formula  symmetry  case  method  remark  Q_Bader(Tl), q = 0 [e]  Q_Bader(Tl), q = -1 [e]
diamond cubic silicon  Fd-3m, #227  substitutional Tl (Tl_Si)  r2SCAN meta-GGA  may be far off, from a poor partition  -0.29  -0.38